According to r²SCAN, a MgAgF4(001) slab (P2_1/c) (10.8-Å-thick slab) has a work function φ of 7.15 eV.

According to r²SCAN, the (10-11) surface of Mn2Fe2Co (R-3m) (8.4 Å film) (remark: doubtful: the cell isn't fully relaxed) has a work function φ of 4.23 eV.

According to HSEsol, a Ti3PdNi2(110) slab (P4/mmm) (7.9-Å-thick slab) has a work function φ of 4.12 eV.

At the HSE06 level, a Ti3Ni2(110) slab (P4/mmm) (6.3-Å-thick slab) shows a work function φ of 3.89 eV.

According to optB88-vdW, a (100) thin film of In8Al (t ≈ 10 Å, outermost In atoms replaced with Ga) has a work function φ of 3.89 eV.

According to HSE06, a (001) thin film of FeNi2 (with a thickness of about 9 Å) has a work function φ of 4.23 eV.

According to PBEsol, a TaNb2Mo5(100) slab (I4/mmm) (4.5-Å-thick slab) has a work function φ of 4.50 eV.

According to HISS, an YZrZn2(110) slab (P4/mmm) (4.8-Å-thick slab) has a work function φ of 3.80 eV.

At the HSE06 level, a Ti6CSb2(101) slab (Fm-3m) (19.1-Å-thick slab) shows a work function φ of 4.06 eV.

According to HSE06, a Mg2Pd2Ga3(001) slab (C2/m) (12.4-Å-thick slab) has a work function φ of 4.04 eV.

At the rMS-RPBEl level, a (010) thin film of PtPd4Bi (thickness ≈ 8 Å, indices referred to the ordered cell, Au substituted for the outermost Pd) shows a work function φ of 4.94 eV.

According to HSEsol, a Cr2Pd2C(10-11) slab (R-3m) (7.2-Å-thick slab) (remark: doubtful) has a work function φ of 4.49 eV.

At the r²SCAN+SOC level, the (100) surface of Sc2Pd2Ag (P4/mbm) (14.7 Å film) shows a work function φ of 3.44 eV.

At the r²SCAN+SOC level, a UReB4(010) slab (Cmmm) (13.9-Å-thick slab) shows a work function φ of 3.16 eV.

At the PBEsol level, a TaCu2(11-20) slab (P6/mmm) (8.4-Å-thick slab) shows a work function φ of 5.05 eV.

At the PBEsol+D3(BJ) level, an AuSn(110) slab (P4/mmm) (4.9-Å-thick slab) shows a work function φ of 4.39 eV.

According to HSE06, the (11-20) surface of Fe2CoNi (R3m) (3.7 Å film) has a work function φ of 3.90 eV.

According to r²SCAN, a (010) thin film of V3WRu2 (~13 Å slab cut parallel to {110} of the cubic parent structure, with Mn occupying the outermost Ru sites) has a work function φ of 4.83 eV.

According to PBEsol, a (11-20) thin film of BaSrCu2Si2 (t ≈ 8 Å, outermost Ba atoms replaced with Ca) has a work function φ of 3.62 eV.

According to r²SCAN, a Sc6SiTe5(010) slab (C2/m) (12.2-Å-thick slab) has a work function φ of 3.36 eV.

According to HSE06, an YZr5Zn6(001) slab (Immm) (7.1-Å-thick slab) has a work function φ of 4.13 eV.

At the HSEsol level, a Sc2Pt5Zn(100) slab (Pbam) (5.6-Å-thick slab) shows a work function φ of 3.93 eV.

According to HSEsol, a (001) thin film of MnSi2 (with a thickness of about 15 Å) (remark: doubtful) has a work function φ of 4.66 eV.

According to HSE06, a VNiSi(010) slab (Pnma) (3.5-Å-thick slab) (remark: doubtful) has a work function φ of 4.58 eV.